Computed values

With r2SCAN, we obtain for 3C-SiC:As (F-43m, [As] = 1.8×10²¹ cm⁻³, 3.7% of C sites) (periodically repeated neutral dopants, lattice constants fixed at the undoped r2SCAN values, no SOC) (remark: the same calculation in HSE06 missed its lab check) an optical effective mass for the same electron doping modeled by a rigid Fermi-level shift in the undoped host of 0.381 mₑ and a rigid-band unscreened plasma energy of the pristine host at equal electron density of 2.55 eV. With LAK on r2SCAN geometries, we obtain for As-doped Si₃Ge (P-4m2, 0.694% of Si sites substituted, 2.5×10²⁰ cm⁻³) (ordered alloy, periodic array of neutral dopants, site beside 2 Si and 2 Ge, at the undoped r2SCAN lattice, site symmetry mm2, no spin-orbit coupling) (remark: the same calculation in HSE06 missed its lab check; another form is close in energy, and other methods may prefer it) an optical effective mass for the same electron doping modeled by a rigid Fermi-level shift in the undoped host of 0.450 mₑ and a rigid-band unscreened plasma energy of the pristine host at equal electron density of 0.877 eV. Calculations on 3C-SiC (space group F-43m) with 0.926% of the Si atoms replaced by Ga (4.5×10²⁰ cm⁻³) (periodically repeated neutral dopants, lattice constants fixed at the undoped r2SCAN values, no SOC) with LAK on r2SCAN geometries (remark: the same calculation in HSE06 missed its lab check) yield a hole optical mass from rigid-band filling of the pure host to the same carrier concentration of 0.686 mₑ and a rigid-band unscreened plasma energy of the pristine host at equal hole density of 0.949 eV. Calculations on Sb-doped Si₃Ge (P-4m2, 6.25% of Ge sites substituted, 7.5×10²⁰ cm⁻³) (ordered alloy, neutral dopants in a periodic supercell, undoped r2SCAN lattice parameters, without SOC) with r2SCAN (remark: the same calculation in HSE06 missed its lab check; the sampled k-points may miss some valleys) yield an electron effective mass from the plasma frequency (undoped host in jellium, same n) of 0.444 mₑ and an unscreened ħω_p (undoped host, same electron count, jellium background) of 1.53 eV. With LAK on r2SCAN+rVV10 geometries, we obtain for 2H-WS2 (P63/mmc) with Br on 6.25% of the S sites (2.3×10²¹ cm⁻³) (bulk layered crystal, periodic array of neutral dopants, at the undoped r2SCAN+rVV10 lattice, no spin-orbit coupling) (remark: the same calculation in HSE06 missed its lab check; the sampled k-points may miss some valleys) an electron effective mass from the plasma frequency (undoped host in jellium, same n) of 0.643 mₑ and an unscreened ħω_p (undoped host, same electron count, jellium background) of 2.22 eV. Calculations on 2H-MoS₂ (P63/mmc) with 12.5% of the Mo atoms replaced by V (2.3×10²¹ cm⁻³) (bulk layered material, ordered neutral dopants, lattice constants fixed at pristine r2SCAN+rVV10 values, SOC neglected) with TASK on r2SCAN+rVV10 geometries (remark: the same calculation in HSE06 missed its lab check) yield a hole optical mass from rigid-band filling of the pure host to the same carrier concentration of 0.937 mₑ and a rigid-band unscreened plasma energy of the pristine host at equal hole density of 1.84 eV. With TASK on r2SCAN geometries, we obtain for the 4H polytype of SiC (P6₃mc) with aluminum substituted for 6.25% of its silicon atoms (3.0×10²¹ dopants per cm³) (neutral impurity under periodic boundary conditions, hexagonal-layer site surrounded by 4 C, site-symmetry group 3m, cell held at the undoped r2SCAN lattice, without spin-orbit coupling) (remark: the same calculation in HSE06 missed its lab check; another form is close in energy, and other methods may prefer it) a hole optical mass from rigid-band filling of the pure host to the same carrier concentration of 1.08 mₑ and a rigid-band unscreened plasma energy of the pristine host at equal hole density of 1.97 eV. With TASK on r2SCAN geometries, we obtain for 3C-SiC:Ga (F-43m, [Ga] = 3.0×10²¹ cm⁻³, 6.25% of Si sites) (periodically repeated neutral dopants, lattice constants fixed at the undoped r2SCAN values, no SOC) (remark: the same calculation in HSE06 missed its lab check) a hole optical mass from rigid-band filling of the pure host to the same carrier concentration of 0.698 mₑ and a rigid-band unscreened plasma energy of the pristine host at equal hole density of 2.44 eV. With TASK on r2SCAN geometries, we obtain for SiGe (F-43m) with Al on 3.7% of the Ge sites (8.7×10²⁰ cm⁻³) (ordered alloy, periodic array of neutral dopants, at the undoped r2SCAN lattice, no spin-orbit coupling) (remark: the same calculation in HSE06 missed its lab check) a hole optical mass from rigid-band filling of the pure host to the same carrier concentration of 0.301 mₑ and a rigid-band unscreened plasma energy of the pristine host at equal hole density of 1.99 eV. With LAK on r2SCAN geometries, we obtain for 3C-SiC (F-43m) with Sb on 1.56% of the C sites (7.6×10²⁰ cm⁻³) (periodic array of neutral dopants, at the undoped r2SCAN lattice, no spin-orbit coupling) (remark: the same calculation in HSE06 missed its lab check) an optical effective mass for the same electron doping modeled by a rigid Fermi-level shift in the undoped host of 0.352 mₑ and a rigid-band unscreened plasma energy of the pristine host at equal electron density of 1.72 eV. Calculations on heavily boron-doped SiGe (F-43m, 1.5×10²¹ dopant atoms/cm³ on 6.25% of the silicon sites) (ordered alloy, neutral dopants in a periodic supercell, undoped r2SCAN lattice parameters, without SOC) with TASK on r2SCAN geometries (remark: the same calculation in HSE06 missed its lab check) yield a hole optical mass from rigid-band filling of the pure host to the same carrier concentration of 0.321 mₑ and a rigid-band unscreened plasma energy of the pristine host at equal hole density of 2.51 eV. With LAK on r2SCAN geometries, we obtain for SiGe (F-43m) with P on 0.926% of the Ge sites (2.2×10²⁰ cm⁻³) (ordered alloy, periodic array of neutral dopants, at the undoped r2SCAN lattice, no spin-orbit coupling) (remark: the same calculation in HSE06 missed its lab check) an optical effective mass for the same electron doping modeled by a rigid Fermi-level shift in the undoped host of 0.319 mₑ and a rigid-band unscreened plasma energy of the pristine host at equal electron density of 0.968 eV. Calculations on 2H-MoS₂ (space group P63/mmc) with P replacing 1% of the S atoms (3.7×10²⁰ cm⁻³) (bulk layered material, ordered neutral dopants, lattice constants fixed at pristine r2SCAN+rVV10 values, SOC neglected) with TASK on r2SCAN+rVV10 geometries (remark: the same calculation in HSE06 missed its lab check) yield a conductivity effective mass of the undoped host with an equal hole concentration in jellium of 0.753 mₑ and an unscreened plasma energy of the undoped host at the same hole concentration with a jellium background of 0.822 eV. Calculations on Bi-doped Si₃Ge (P-4m2, 2.08% of Ge sites substituted, 2.5×10²⁰ cm⁻³) (ordered alloy, neutral dopants in a periodic supercell, undoped r2SCAN lattice parameters, without SOC) with r2SCAN (remark: the same calculation in HSE06 missed its lab check) yield an optical effective mass for the same electron doping modeled by a rigid Fermi-level shift in the undoped host of 0.435 mₑ and a rigid-band unscreened plasma energy of the pristine host at equal electron density of 0.892 eV. Calculations on bulk Si (Fd-3m) containing As_Si defects at a site fraction of 0.463% (2.3×10²⁰ cm⁻³) (periodically repeated neutral dopants, lattice constants fixed at the undoped r2SCAN values, no SOC) with TASK on r2SCAN geometries (remark: the same calculation in HSE06 missed its lab check) yield an optical effective mass for the same electron doping modeled by a rigid Fermi-level shift in the undoped host of 0.294 mₑ and a rigid-band unscreened plasma energy of the pristine host at equal electron density of 1.04 eV. With HSE06 on r2SCAN geometries, we obtain for phosphorus-doped Si₃Ge (space group P-4m2) at a dopant concentration of 1.5×10²¹ cm⁻³ (12.5% of the germanium sites) (ordered alloy, neutral dopants in a periodic supercell, undoped r2SCAN lattice parameters, without SOC) (remark: this method missed its lab check; the sampled k-points may miss some valleys) an electron effective mass from the plasma frequency (undoped host in jellium, same n) of 0.438 mₑ and an unscreened ħω_p (undoped host, same electron count, jellium background) of 2.18 eV. Calculations on 2H-WS2 (P63/mmc) with N on 1.56% of the S sites (5.7×10²⁰ cm⁻³) (bulk layered crystal, periodic array of neutral dopants, at the undoped r2SCAN+rVV10 lattice, no spin-orbit coupling) with LAK on r2SCAN+rVV10 geometries (remark: the same calculation in HSE06 missed its lab check) yield a hole optical mass from rigid-band filling of the pure host to the same carrier concentration of 0.744 mₑ and a rigid-band unscreened plasma energy of the pristine host at equal hole density of 1.03 eV. Calculations on SiGe (F-43m) at a substitutional Tl doping level of 7.3×10²⁰ cm⁻³ (Si-site dopant fraction x = 3.12%) (ordered alloy, neutral dopants in a periodic supercell, undoped r2SCAN lattice parameters, without SOC) with LAK on r2SCAN geometries (remark: the same calculation in HSE06 missed its lab check) yield a hole optical mass from rigid-band filling of the pure host to the same carrier concentration of 0.334 mₑ and a rigid-band unscreened plasma energy of the pristine host at equal hole density of 1.74 eV. Calculations on the 4H polytype of SiC (P6₃mc) with arsenic substituted for 2.78% of its silicon atoms (1.3×10²¹ dopants per cm³) (periodic supercell, dopant charge state q = 0, k site next to 4 C, undoped r2SCAN cell parameters, site point group 3m, SOC not included) with TASK on r2SCAN geometries (remark: the same calculation in HSE06 missed its lab check; another form is close in energy, and other methods may prefer it) yield an optical effective mass for the same electron doping modeled by a rigid Fermi-level shift in the undoped host of 0.428 mₑ and a rigid-band unscreened plasma energy of the pristine host at equal electron density of 2.08 eV. With LAK on r2SCAN+rVV10 geometries, we obtain for 2H-WSe₂ (space group P63/mmc) with Ta replacing 4.17% of the W atoms (6.7×10²⁰ cm⁻³) (bulk layered material, ordered neutral dopants, lattice constants fixed at pristine r2SCAN+rVV10 values, SOC neglected) (remark: the same calculation in HSE06 missed its lab check; the sampled k-points may miss some valleys) a conductivity effective mass of the undoped host with an equal hole concentration in jellium of 0.830 mₑ and an unscreened plasma energy of the undoped host at the same hole concentration with a jellium background of 1.06 eV. With LAK on r2SCAN geometries, we obtain for heavily phosphorus-doped SiGe (F-43m, 1.5×10²¹ dopant atoms/cm³ on 6.25% of the silicon sites) (ordered alloy, neutral dopants in a periodic supercell, undoped r2SCAN lattice parameters, without SOC) (remark: the same calculation in HSE06 missed its lab check; the sampled k-points may miss some valleys) an electron effective mass from the plasma frequency (undoped host in jellium, same n) of 0.406 mₑ and an unscreened ħω_p (undoped host, same electron count, jellium background) of 2.23 eV. With r2SCAN, we obtain for the 4H polytype of SiC (P6₃mc) with nitrogen substituted for 6.25% of its carbon atoms (3.0×10²¹ dopants per cm³) (periodic supercell, dopant charge state q = 0, k site next to 4 Si, undoped r2SCAN cell parameters, site point group 3m, SOC not included) (remark: the same calculation in HSE06 missed its lab check; another form is close in energy, and other methods may prefer it) an optical effective mass for the same electron doping modeled by a rigid Fermi-level shift in the undoped host of 0.509 mₑ and a rigid-band unscreened plasma energy of the pristine host at equal electron density of 2.86 eV. With TASK on r2SCAN+rVV10 geometries, we obtain for 2H-WS₂ (space group P63/mmc) with P replacing 2.08% of the S atoms (7.7×10²⁰ cm⁻³) (bulk layered material, ordered neutral dopants, lattice constants fixed at pristine r2SCAN+rVV10 values, SOC neglected) (remark: the same calculation in HSE06 missed its lab check) a hole optical mass from rigid-band filling of the pure host to the same carrier concentration of 0.760 mₑ and a rigid-band unscreened plasma energy of the pristine host at equal hole density of 1.18 eV. Calculations on 2H-MoTe2 (P63/mmc) with Ta on 12.5% of the Mo sites (1.6×10²¹ cm⁻³) (bulk layered crystal, periodic array of neutral dopants, at the undoped r2SCAN+rVV10 lattice, no spin-orbit coupling) with r2SCAN on r2SCAN+rVV10 geometries (remark: the same calculation in HSE06 missed its lab check) yield a hole optical mass from rigid-band filling of the pure host to the same carrier concentration of 1.42 mₑ and a rigid-band unscreened plasma energy of the pristine host at equal hole density of 1.25 eV.